DFT results

Task: estimate the r2SCAN+rVV10, from the Fermi surface result for L10 TiGa.
Answer: mean plasma energy ħω_p 5.07 eV